{"compound": "α-cristobalite SiO2(101) with 4.9 single silanols per nm²", "system": "N atom (in C4H12N2Si; bonded to 2 C and Si; accepting an H bond from O) of the adsorbed product of the step O-SiH(NMe2)2* + H → O-Si(NMe2)2* + H2 (earlier: SiH(NMe2)3 binds at O-H and loses NMe2 as HNMe2), coverage 0.61 per nm²", "method": "r²SCAN ΔSCF on r²SCAN+rVV10 geometries", "remark": "not checked against measurements; the product may have lower forms", "N 1s XPS chemical shift vs. gas-phase SiH[N(CH3)2]3 (N bonded to 2 C and Si) [eV]": 0.66, "initial-state contribution to the N 1s core-level shift relative to N bonded to 2 C and Si in gas-phase SiH(NMe2)3 [eV]": 1.52, "final-state (screening) part of the N 1s shift (relative to N bonded to 2 C and Si in gaseous SiH(NMe2)3) [eV]": -0.86}
{"compound": "pristine iridium (111) substrate", "system": "N atom (in C4H13NSi2; bonded to H and 2 Si, and to Ir of the surface) of reacted SiMe3(NHSiMe3) (split into C4H13NSi2 (on Ir) and 2 × CH3 (on Ir)), θ = 0.98 nm⁻²", "method": "RPBE ΔSCF on r²SCAN+rVV10 geometries", "remark": "not checked against measurements; other products may be lower", "core-level N 1s binding-energy shift (relative to N bonded to H and 2 Si in gaseous SiMe3(NHSiMe3), after adding the adsorbate-free surface's work function) [eV]": 0.37}
{"compound": "(0001) face of beta-Si₃N₄ bearing 6.0 NH₂ and 6.0 NH species per square nanometre", "system": "N atom (in C12H30HfN3; bonded to 2 C and Hf; accepting an H bond from N; one of 3 alike) of the adsorbed product of the step N-H* + Hf(NEt2)4 → N-Hf(NEt2)3* + HNEt2, θ = 0.67 nm⁻²", "method": "PBEsol ΔSCF on r²SCAN+rVV10 geometries", "remark": "not checked against measurements; the product may have lower forms", "core-level N 1s binding-energy shift (relative to N bonded to 2 C and Hf in gaseous Hf(NEt2)4) [eV]": -1.24}
{"compound": "HfO₂ (amorphous, 6.7 surface OH per nm²)", "system": "N atom (in C8H25N4Sn; bonded to 2 C and Sn, and to Hf of the surface) of reacted Sn(NMe2)4 (turned into C8H25N4Sn (with H from the slab, on Hf and O)), θ = 0.84 nm⁻²", "method": "HSE06 ΔSCF on r²SCAN+rVV10 geometries", "remark": "not checked against measurements; one small patch, and a learned potential made the glass; other products may be lower", "XPS chemical shift of N 1s relative to nitrogen bonded to 2 C and Sn in gaseous tetrakis(dimethylamino)tin [eV]": -0.63}
{"compound": "HfZrO4", "space_group": "Pc", "system": "interstitial N, polar orthorhombic phase, Hf and Zr in alternate (001) planes, charge -1, on the O site with 2 Zr at 2.04 to 2.16 Å and 1 Hf at 2.13 Å, atom: N with 1 O at 1.48 Å, 2 Zr at 2.09 to 2.19 Å and 1 Hf at 2.15 Å, part of the defect", "method": "r²SCAN ΔSCF", "remark": "such values missed their lab check", "N 1s binding energy minus that of nitrogen substituting for oxygen in charge state -1 [eV]": 2.26, "initial-state term of ΔEB(N 1s) (reference: N on the O site, defect charge -1) [eV]": 1.90, "final-state screening term in ΔEB(N 1s) relative to N_O(q = -1) [eV]": 0.36}
{"compound": "Ru(0001), with a quarter layer of O in hcp hollows (2×2)", "system": "N atom (bonded to 2 C and Sn, and to Ru of the surface; one of 2 alike) of intact adsorbed Sn(NMe2)4, coverage 0.99 per nm²", "method": "r²SCAN ΔSCF on r²SCAN+rVV10 geometries", "remark": "not checked against measurements; at best metastable, as a reacted form is lower; a bond of the surface opens", "N 1s BE shift vs. N bonded to 2 C and Sn in Sn(NMe2)4(g) (WF of adsorbate-free surface added) [eV]": -0.87, "N 1s initial-state CLS (vs. N bonded to 2 C and Sn in gas-phase TDMASn, adsorbate-free surface work function added) [eV]": 1.77, "final-state (screening) part of the N 1s shift (relative to N bonded to 2 C and Sn in gaseous Sn(NMe2)4, after adding the adsorbate-free surface's work function) [eV]": -2.64}
{"compound": "Si3N4 on Si(001)", "system": "N atom (bonded to 3 Si at 1.70 to 1.72 Å; 2.6 Å from the defect's centre; 2.1 Å into the amorphous Si3N4 from the interface) at interstitial H (charge -1; 1.1 Å into the amorphous Si3N4 from the interface) in a stack", "method": "HSE06 ΔSCF", "remark": "atoms' shifts narrowly missed their lab check; one small model of the interface", "N 1s BE shift vs. the same atom without the defect [eV]": -0.46}
{"compound": "bare GaN(101̄0) surface", "system": "N atom (in C6H18HfN3; bonded to 2 C and Hf, and to Ga of the surface; one of 2 alike) of the adsorbed product of the step Hf(NMe2)4 → Hf(NMe2)3* + NMe2*, θ = 1.01 nm⁻²", "method": "r²SCAN ΔSCF on r²SCAN+rVV10 geometries", "remark": "not checked against measurements; the product may have lower forms", "N 1s ΔBE (ref.: N bound to 2 C and 1 Hf in gaseous Hf[N(CH3)2]4) [eV]": 1.02, "initial-state N 1s binding energy shift (vs. N bound to 2 C and Hf in gaseous TDMAH) [eV]": 2.41, "part of the N 1s core-level shift arising from screening of the core hole, referenced to N bonded to 2 C and Hf in tetrakis(dimethylamino)hafnium vapor [eV]": -1.39}
{"compound": "H/Si₀.₅Ge₀.₅(100)-(2×1) with two H per dimer, one on each atom", "system": "N atom (in N2, which has no bond to the surface; bonded to N; one of 2 alike) of reacted N2O (split into N2 (with no bond to the surface) and O (on Si)), θ = 0.82 nm⁻²", "method": "PBEsol ΔSCF on r²SCAN+rVV10 geometries", "remark": "not checked against measurements; one random arrangement of the alloy; other products may be lower; less sure, as electrons probably drifted into a level that the hole pulls down; a charge-transfer final state, so the main line may lie higher", "N 1s XPS chemical shift referenced to the N-bonded N atom of gas-phase N₂O [eV]": -2.76}
{"compound": "Si2N2O", "space_group": "Cmc21", "system": "Al on Si's site next to a vacancy of N, charge 0, atom: N with 2 Si at 1.69 to 1.70 Å and 1 Al at 1.78 Å, 1.8 Å from the defect", "method": "HSE06 ΔSCF on r²SCAN geometries", "remark": "such values missed their lab check", "change in nitrogen 1s binding energy from its perfect-crystal value [eV]": -0.60}
{"compound": "aluminum nitride", "system": "pair made of an interstitial H atom and Mg replacing Al, charge 0, atom: N with 3 Al at 1.84 to 1.85 Å and 1 Mg at 2.01 Å, 2.0 Å from the defect", "method": "PBEsol ΔSCF on r²SCAN geometries", "remark": "such values missed their lab check", "change in nitrogen 1s binding energy from its perfect-crystal value [eV]": -0.63}
{"compound": "pristine molybdenum (110) substrate", "system": "N atom (in C2H6N; bonded to 2 C, and to 2 Mo of the surface) of the adsorbed product of the step Ta(NMe2)5 → Ta(NMe2)4* + NMe2*, θ = 0.89 nm⁻²", "method": "r²SCAN ΔSCF on r²SCAN+rVV10 geometries", "remark": "not checked against measurements; the product may have lower forms", "ΔBE(N 1s) vs. the mean BE of inequivalent N atoms bonded to 2 C and Ta in Ta(NMe2)5(g), after adding the work function Φ of the adsorbate-free surface [eV]": 0.38, "initial-state part of the N 1s shift (relative to N bonded to 2 C and Ta in gaseous Ta(NMe2)5, the mean over its unlike such atoms, after adding the adsorbate-free surface's work function) [eV]": 2.47, "final-state (screening) part of the N 1s shift (relative to N bonded to 2 C and Ta in gaseous Ta(NMe2)5, the mean over its unlike such atoms, after adding the adsorbate-free surface's work function) [eV]": -2.09}
{"compound": "beta-gallium oxide", "system": "pair made of an O vacancy and N replacing O, charge -1, on the O site with 3 Ga at 1.84 to 1.94 Å and the O site with 4 Ga at 1.87 to 2.07 Å, atom: N with 4 Ga at 1.86 to 1.98 Å, part of the defect", "method": "r²SCAN ΔSCF", "remark": "such values missed their lab check", "N 1s binding energy minus that of nitrogen substituting for oxygen in charge state -1 [eV]": 0.25, "initial-state term of ΔEB(N 1s) (reference: N on the O site, defect charge -1) [eV]": 0.35, "final-state screening term in ΔEB(N 1s) relative to N_O(q = -1) [eV]": -0.10}
{"compound": "Si3N4 on GaN(1-100)", "system": "N atom (bonded to 1 H at 1.01 Å and 2 Si at 1.69 Å; 1.5 Å into the amorphous Si3N4 from the interface) in a stack", "method": "PBEsol ΔSCF on HSE06 geometries", "remark": "atoms' shifts narrowly missed their lab check; one small model of the interface; includes this model's interface dipole", "ΔEB(N 1s) referenced to the average line position inside the GaN [eV]": -0.25, "initial-state contribution to the N 1s core-level shift relative to the mean line inside the GaN [eV]": -1.39, "final-state term of ΔEB(N 1s) relative to the mean line in the GaN interior [eV]": 1.14}
{"compound": "clean amorphous InGaZnO₄", "system": "N atom (in C6H18N3Ti; bonded to 2 C and Ti, and to Zn of the surface; one of 2 alike) of reacted Ti(NMe2)4 (split into C6H18N3Ti (on O and Zn) and C2H6N (on Ga)), θ = 0.86 nm⁻²", "method": "HSE06 ΔSCF on r²SCAN+rVV10 geometries", "remark": "not checked against measurements; one small patch, and a learned potential made the glass; other products may be lower", "N 1s binding energy shift relative to N bonded to 2 C and Ti in gas-phase TDMAT [eV]": 1.95}
{"compound": "cubic boron nitride", "system": "pair made of a N vacancy and O replacing N, charge 0, atom: N with 4 B at 1.51 to 1.56 Å, 4.7 Å from the defect", "method": "PBEsol ΔSCF on r²SCAN geometries", "remark": "such values missed their lab check", "change in nitrogen 1s binding energy from its perfect-crystal value [eV]": -0.44}